HSE06 predicts that CaBe2(BO3)2 (R-3) has a calculated band gap of 6.95 eV.